First-principles data

Task: estimate the r2SCAN meta-GGA result for EuMn7O12 (space group Im-3).
Answer: theoretical band gap 0.00 eV

Q: What does HSE06 hybrid DFT give for InGa(BO3)2 (space group R-3)?
A: The theoretical band gap is 5.40 eV.

Q: What does r2SCAN meta-GGA give for MnRu4Ga3 (space group No. 139)?
A: The theoretical band gap is 0.00 eV.

Task: estimate the r²SCAN+rVV10 result for Sb2O2(SeO3) (space group Aem2).
Answer: theoretical band gap 3.01 eV

Task: estimate the revTPSS result for Ca2Ag3Zn (space group No. 8).
Answer: theoretical band gap 0.00 eV

Task: estimate the r²SCAN+rVV10 result for (XeF2)8(PF5)(IF5)7 (space group No. 79).
Answer: theoretical band gap 3.50 eV

Task: estimate the r²SCAN+rVV10 result for Y2NICl2 (space group C2/m).
Answer: theoretical band gap 2.19 eV

Q: What does HSE06 hybrid DFT give for HgGeSb2 (space group I-42d)?
A: The theoretical band gap is 0.00 eV.

Task: estimate the DD-r²SCANH with spin-orbit coupling result for CaAs2O6 (space group No. 162).
Answer: theoretical band gap 7.34 eV

Q: What does HSE06 hybrid DFT give for CaLaAlO4 (space group Cmcm)?
A: The theoretical band gap is 4.76 eV.

Task: estimate the optB86b-vdW result for Pt17SiO36 (space group No. 164).
Answer: theoretical band gap 1.19 eV

Task: estimate the r²SCANh result for Zn8Al15BO32 (space group No. 166).
Answer: theoretical band gap 5.72 eV